First-principles data

DFT-PBE run on NiCaGeH(100) slab (P4/nmm, #129), thickness t = 5.9 Å (remark: doubtful: it includes the strain energy of another functional's geometry) finished: surface energy per unit area = 0.99 J/m²
DFT-PBEsol run on MgCd2ZnO4 (P3m1) finished: a = 3.389 Å, lattice constant c = 11.17 Å
DFT-PBEsol run on PbAlS2F (P4/mmm), O substituting for F, 16.7% O finished: calculated largest gap near EF = 0.565 eV, calculated energy of the lowest unoccupied state relative to the highest occupied state = 0.000 eV
DFT-PBE run on Ni₃Fe₂ (R3̄m, #166) finished: electronic DOS in a window of about ±0.4 eV centered on the Fermi energy = 1.230 states/eV per atom, electron spin polarization in an energy window around EF = -49.07 %, maximum local spin moment = 2.539 Bohr magnetons
WC run on Cu6Zn (R-3m), (11-20) surface, 6.4 Å film finished: electronic DOS in a window of about ±0.2 eV centered on the Fermi energy = 0.371 states/eV per atom
DFT-PBEsol run on GaAlIn₄As₆ (Cm, #8), v_As⁰ (site 3 of 4), 36-atom cell, μi = μi(pure element) finished: energy of formation = 2.34 eV
DFT-PBEsol run on D03 NiFe₃ finished: V/N = 11.1 Å3/atom
DFT-PBEsol run on BeTe (F-43m), (110) surface, 5.9 Å film finished: ionization potential (IP) = 5.43 eV